formula, case, functional, remark, result
surface-hydroxylated m-ZrO2(-111) (4.5 OH_br/nm²), "C atom (bonded to H and 2 C; one of 4 alike) of intact adsorbed benzotriazole, adsorbate coverage of 0.75 per nm²", r2SCAN+rVV10, "at best metastable, as a reacted form is lower; a bond of the surface opens", C-H bond distance 1.08 Å; minimum bond distance r_min(C–C) 1.38 Å; maximum C–C bond length 1.40 Å; vertical position with respect to the top non-H surface atom prior to adsorption 4.4 Å
bare Mo(110) surface, "C atom (bonded to H and C, and to 3 Mo of the surface; one of 2 alike) of intact adsorbed C2H2, adsorbate coverage of 0.89 per nm²", r2SCAN+rVV10, -, C-H bond distance 1.10 Å; r(C-C) 1.42 Å; closest C–Mo contact distance to the surface 2.15 Å; longest C–Mo(surf) bond length 2.30 Å; vertical position with respect to the top non-H surface atom prior to adsorption 1.6 Å
bare Al(111) surface, "C atom (in CH2O; bonded to 2 H and O, and to Al of the surface) of the adsorbed product of the step OMe* → H2C=O* + H* (earlier: OMe is adsorbed alone), adsorbate coverage of 0.91 per nm²", r2SCAN+rVV10, the product may have lower forms, C-H bond distance 1.09 Å; C-O bond distance 1.49 Å; bond length between adsorbate C and surface Al 2.01 Å; vertical position with respect to the top non-H surface atom prior to adsorption 1.8 Å
clean anatase TiO2(101) surface, "C atom (bonded to 3 H and O) of intact adsorbed SiMe3(OMe), adsorbate coverage of 0.86 per nm²", r2SCAN+rVV10, -, C-H bond distance 1.09 Å; C-O bond distance 1.45 Å; vertical position with respect to the top non-H surface atom prior to adsorption 2.0 Å